Computed values

compound	case	method	remark	result
aqueous cleavage of the Si-O bond of Si(OH)2-O in the ring Si(OH)2O(SiH2O) (a cluster model of strained SiO2) by HF2⁻ with NH4⁺	3 more waters included explicitly, 1 mol dm⁻³ etchant with its components already associated, proceeds associatively	ωB97M-V/SMD//B3LYP-D4	this method missed its lab check	electronic energy ΔE of the prereaction complex referenced to the free reactants -49.8 kJ mol⁻¹; electronic energy of the first transition structure (Si–F formation accompanied by H transfer) measured from the reactants at infinite separation -39.1 kJ mol⁻¹; electronic energy of INT (adduct) relative to infinitely separated reactants -92.1 kJ mol⁻¹; ΔE(TS2, Si–O cleavage + H transfer) vs. separated reactants -86.2 kJ mol⁻¹; relative electronic energy of the product complex (separated reactants set to zero) -167.6 kJ mol⁻¹
water-induced Ge–O bond scission in the SiGe-oxide model cluster Ge(OH)3-OSiH3 in aqueous media	associative route in pure H₂O, 6 explicit waters in addition to the reactants	ωB97M-V/SMD//B3LYP-D4	this method missed its lab check	electronic energy ΔE of the prereaction complex referenced to the free reactants -55.7 kJ mol⁻¹; electronic energy of the first saddle point (Ge–O bond formation) measured from the separated reactants -46.3 kJ mol⁻¹; electronic energy of the first intermediate (adduct) relative to the separated reactants -53.5 kJ mol⁻¹; electronic energy of TS2 (H transfer) relative to the separated reactants -31.8 kJ mol⁻¹; electronic energy change on forming the second intermediate (an adduct) from the isolated reactants -31.8 kJ mol⁻¹; electronic energy of TS3 (H transfer) relative to the separated reactants -24.4 kJ mol⁻¹